| Crystal | Theory | Remark | Result | measured |
|---|---|---|---|---|
| Zr₂Rh contact to GaN(101̄0) | r²SCAN with HSE06 band edges | this method failed its lab check | φBn 0.64 eV; φBp 2.51 eV | - |
| Sb₂O₃(100)/Ir(001) interface | r²SCAN+rVV10 with HSE06 band edges | - | φBn 1.79 eV | - |
| Cr₃Si contact to Si(110), with Se segregation | r²SCAN with HSE06 band edges | this method failed its lab check | φBn 0.32 eV; φBp 0.80 eV | - |
| Au(111) on GaN(11−20) (wurtzite structure) | r²SCAN+rVV10 with HSE06 band edges | - | φBn 1.40 eV | Au on GaN: Schottky barrier for electrons 0.84 eV (film, undoped n-type, grown on sapphire by HVPE, I-V) |
| fluorite-type PtIn₂(111)/monoclinic Gd₃BiO₃(100) interface | r²SCAN+rVV10 with HSE06 band edges | this method failed a lab check: a barrier's change between two metals on one substrate; 4f levels left out | φBn 0.91 eV; φBp -0.29 eV | - |
| PdH contact to c-BN(110) | r²SCAN with HSE06 band edges | this method failed its lab check | φBn 4.11 eV; φBp 1.68 eV | - |
| ScAs contact to Si(111) | r²SCAN with HSE06 band edges | this method failed its lab check | φBn 0.08 eV; φBp 1.04 eV | - |
| hexagonal Ti₂AlC(0001)/rhombohedral KErTe₂(101̄4) interface | r²SCAN+rVV10 with HSE06 band edges | this method failed a lab check: a barrier's change between two metals on one substrate; 4f levels left out | φBn 0.22 eV; φBp 1.43 eV | - |
| a-Ca₀.₆Hf₀.₄O₁.₄/4H-SiC interface | r²SCAN with hybrid band edges | a learned potential made the glass; this method failed a lab check: barrier for electrons | conduction-band edge of Ca₀.₆Hf₀.₄O₁.₄ above that of 4H-SiC 0.109 eV | - |
| P-62m TaN(10-10) on Pmc21 ScAlN2(100) [wurtzite (11-20)] | r²SCAN+rVV10 with HSE06 band edges | this method failed a lab check: a barrier's change between two metals on one substrate | φBn 1.46 eV; φBp 2.75 eV | - |
| TaNi₂Ga contact to 4H-SiC(0001) | r²SCAN with HSE06 band edges | this method failed its lab check | φBn 0.92 eV; φBp 2.22 eV | - |
| a-Si₀.₆Ti₀.₄O₂/Ge interface | r²SCAN with hybrid band edges | a learned potential made the glass; this method failed its lab check | conduction-band edge of Si₀.₆Ti₀.₄O₂ above that of Ge 2.337 eV; valence-band edge of Ge above that of Si₀.₆Ti₀.₄O₂ 4.111 eV | - |